Calculated properties

| Crystal | Symmetry | Theory | Remark | Bulk-to-shear modulus ratio | P-wave velocity VP [km/s] | Shear-wave speed cs [km/s] | Mean sound velocity vm [km/s] | Debye temperature θD [K] | Theoretical minimum κL [W/mK] |
|---|---|---|---|---|---|---|---|---|---|
| Y2Ni15Zn2 intermetallic | R-3m | r²SCAN | metallic, and in good metals electrons carry most of the heat | 2.20 | 5.70 | 3.03 | 3.39 | 435 | 1.2 |
| K3B3O4(OH)4·2H2O | Cmc2_1 | r²SCAN | - | 2.47 | 5.11 | 2.62 | 2.94 | 407 | 1.2 |
| P2TeY3 | P-3m1 | r²SCAN | metallic, and in good metals electrons carry most of the heat | 1.47 | 5.52 | 3.29 | 3.65 | 372 | 0.79 |
| Sc5Ir4Sn | P4/mmm | r²SCAN | metallic, and in good metals electrons carry most of the heat | 2.16 | 4.55 | 2.43 | 2.72 | 309 | 0.76 |
| C12H11IN2S | Cc | r²SCAN+rVV10 | - | 2.62 | 3.04 | 1.53 | 1.72 | 228 | 0.68 |
| manganese iron germanide MnFeGe | Pmmn | r²SCAN | metallic, and in good metals electrons carry most of the heat | 1.89 | 5.17 | 2.88 | 3.21 | 398 | 1.1 |
| Zr2MoNi intermetallic | P4/mmm | r²SCAN | metallic, and in good metals electrons carry most of the heat | 3.37 | 5.05 | 2.33 | 2.62 | 301 | 0.80 |
| zinc manganese oxide Zn3MnO4 | Pmn2_1 | r²SCAN+U | - | 3.91 | 5.96 | 2.60 | 2.94 | 380 | 1.2 |
| C4KLaN8Si | P2_12_12 | r²SCAN | - | 2.40 | 5.36 | 2.77 | 3.10 | 362 | 0.93 |
| cadmium beryllium selenide Cd3BeSe4 | P-43m | r²SCAN+rVV10 | - | 2.94 | 3.97 | 1.92 | 2.16 | 220 | 0.51 |
| titanium aluminum nitride Ti6Al2N | I4/mmm | r²SCAN | metallic, and in good metals electrons carry most of the heat | 2.80 | 6.99 | 3.44 | 3.86 | 465 | 1.3 |
| iron titanium nitride FeTi5N6 | C2/m | r²SCAN | metallic, and in good metals electrons carry most of the heat | 1.56 | 9.76 | 5.74 | 6.36 | 895 | 2.6 |
| barium silver scandium sulfide BaAgScS3 | Pnma | r²SCAN | - | 1.92 | 4.57 | 2.53 | 2.82 | 294 | 0.66 |
| TaV2Al | P4/mmm | r²SCAN | metallic, and in good metals electrons carry most of the heat | 1.54 | 5.71 | 3.37 | 3.73 | 446 | 1.1 |
| vanadium chromium boride VCr2B2 | P4/mbm | r²SCAN | metallic, and in good metals electrons carry most of the heat | 1.41 | 9.53 | 5.75 | 6.36 | 907 | 2.7 |
| La6SbSe5 | C2/m | r²SCAN+rVV10 | metallic, and in good metals electrons carry most of the heat | 1.98 | 4.33 | 2.38 | 2.65 | 257 | 0.53 |